First-principles data

DFT (PBEsol) gives NiCo2Si3 (No. 12) a mean distance from the Si site to its first shell of neighbours of 2.538 Å.
HSE06+D3(BJ) predicts that ZrTe (P4/nmm) (+2.4% biaxial strain in the (001) plane) has a computed band gap of 0.00 eV.
PET-MAD-S 1.6+D3(BJ) (machine-learned potential) predicts that HfSn2GeO8 (Immm) has a bulk modulus of 216 GPa.
MEAM (force field) predicts that D022 Pt3V (No. 139) ([110] axis strained uniaxially by +1.5%) has an energy relative to the unstrained cell of 3.679 meV/atom and a uniaxial stress, positive in tension of 5.920 GPa.
DFT (PBEsol) gives half-Heusler RhScTe a lowest optical phonon at the zone centre (negative if imaginary) of 178.5 cm⁻¹.
HSE06 hybrid DFT gives Bi2SeS (No. 160) a computed band gap of 0.00 eV.
WC predicts that Ta2ZrTiGe2 (No. 107) has a density of states within about 0.2 eV of the Fermi level of 0.524 states/eV per atom.
r2SCAN meta-GGA gives InYSc6O12 (No. 148) a computed smallest direct gap of 4.876 eV.
HSE12 gives Sc3As2S (No. 164) an elastic constant C33 of 167.4 GPa, an elastic constant C44 of 78.79 GPa, a Poisson's ratio (Hill average) of 0.218, a longitudinal speed of sound in a polycrystal of 6.419 km/s, a transverse speed of sound in a polycrystal of 3.855 km/s and an elastic Debye temperature of 472.3 K.
r2SCAN meta-GGA gives Cu2HgPbS4 (I-42m) (remark: without LO-TO splitting) a highest zone-center phonon of 296 cm⁻¹.
r2SCAN meta-GGA gives Sn2Ge3C (No. 156) a lattice constant a of 3.966 Å, a lattice constant c of 9.888 Å, a density of 5.761 g/cm³, a mean distance to the nearest neighbour of 2.296 Å, a shortest distance from Ge to its first shell of neighbours of 1.998 Å and a longest distance from Ge to its first shell of neighbours of 2.549 Å.
PET-OMat-S (machine-learned potential) gives Sn2ZnMgAs4 (No. 82) a lowest optical phonon at the zone centre (negative if imaginary) of 56.81 cm⁻¹.
PET-OMAD-S (machine-learned potential) predicts that stannite-type HgCu2SiTe4 has a volume of 27.5 Å³ per atom.
DFT (PBEsol) predicts that MgTe (No. 136) (remark: without LO-TO splitting) has a highest zone-center phonon of 273 cm⁻¹.
vdW-DF3-opt1 gives HfSe (No. 109) a lowest optical phonon at the zone centre (negative if imaginary) of 106.5 cm⁻¹.
r2SCAN+D3(BJ) gives Sc2N (No. 186) a density of states within about 0.2 eV of the Fermi level of 0.695 states/eV per atom.
DFT (PBEsol) predicts that BaLi2SiO4 (No. 121) (remark: doubtful) has a hole mass (harmonic mean over directions) of 1.184 m_e.
r2SCAN meta-GGA gives HfTaPt10 (C2/m) (-3% biaxial strain in the (001) plane, other dimensions held) a mean distance to the nearest neighbour of 2.706 Å, a shortest distance from Pt to its first shell of neighbours of 2.683 Å and a longest distance from Pt to its first shell of neighbours of 2.859 Å.
r2SCAN meta-GGA predicts that Ga3Co2Fe (No. 123) (remark: doubtful: it relaxed to a cell whose proportions differ from the given one's by over 8%) has a magnetic moment of 0.34 μB per atom.
PET-MAD-S 1.6 (machine-learned potential) predicts that BiScRa2O6 (No. 225) (remark: without LO-TO splitting) has a highest zone-center phonon of 643 cm⁻¹.
r2SCAN+rVV10 gives CuKCs2F6 double perovskite a largest spin moment on one atom of 1.230 μB.
r2SCAN meta-GGA gives Sn3GeSi6 (No. 160) (remark: without LO-TO splitting) a highest zone-center phonon of 465 cm⁻¹.
rev-vdW-DF2 gives MnPt5 (Cmmm) a density of states within about 0.2 eV of the Fermi level of 1.062 states/eV per atom, a spin polarisation near the Fermi level of 20.15 % and a largest spin moment on one atom of 3.718 μB.
DFT (PBEsol) gives La2CuPtAu2Ge4 (C222) a volume of 19.4 Å³ per atom.
DFT (PBEsol) gives SnAlCo2Fe8 (No. 139) a density of states within about 0.4 eV of the Fermi level of 1.030 states/eV per atom, a spin polarisation near the Fermi level of 3.04 %, a shear modulus (Hill average) of 93.31 GPa, a Young's modulus (Hill average) of 237.0 GPa, an elastic constant C11 of 312.9 GPa and an elastic constant C12 of 55.30 GPa.
mTASK predicts that WRuIr2 (Ama2) has a computed band gap of 0.00 eV.
DFT (PBEsol) gives Mg4CdS4Se (No. 119) a lowest optical phonon at the zone centre (negative if imaginary) of 50.36 cm⁻¹, a mean electronic relative permittivity of 4.624, a long-wavelength refractive index (mean over directions) of 2.150 and a birefringence (extraordinary less ordinary index) of -0.011.
r2SCAN meta-GGA gives Mo2NbC2N (No. 38) a formation energy of -0.52 eV per atom.
DFT-LDA gives HRhTe2 (Pmn21) a density of states within about 0.2 eV of the Fermi level of 0.302 states/eV per atom.
PBEsol+D3(BJ)-ATM gives tetradymite-type Sb2SeTe2 a lowest optical phonon at the zone centre (negative if imaginary) of 53.05 cm⁻¹.
DFT (PBEsol) gives W (No. 223) (-0.75% isotropic strain within the (001) plane) (remark: without LO-TO splitting) a highest zone-center phonon of 264 cm⁻¹.
MACE-MPA-0 (machine-learned potential) gives MoKCs2Cl6 (No. 225) a formation energy of -1.70 eV per atom.